{"formula": "bare Ru(0001)", "case": "(2,4-dimethylpentadienyl)(ethylcyclopentadienyl)ruthenium adsorbed on a full inhibitor layer of butanal (bound by butanal → C4H7O* + ½ H2; 3.8 per nm²), 1.57 nm² cell", "xc": "optB88-vdW//r2SCAN+rVV10", "remark": "not checked against measurements", "molecular adsorption energy (negative if bound) [eV]": -0.86}
{"formula": "non-crystalline In–Ga–Zn oxide with [In]:[Ga]:[Zn] = 1:2:1", "case": "O atom (bonded to 2 Ga and 1 Zn; 2.82 Å from the defect) at interstitial H (charge -1; as H on metal; nearest metals Ga at 1.6 Å, Zn at 2.1 Å, Ga at 2.7 Å, Ga at 3.1 Å and Ga at 3.2 Å)", "xc": "r2SCAN", "remark": "such values missed their lab check; a learned potential made the glass; usually not the lowest form at this charge; includes a lasting rearrangement of the glass", "quadrupole coupling C_Q of ¹⁷O [MHz]": 4.53, "field-gradient asymmetry η": 0.43}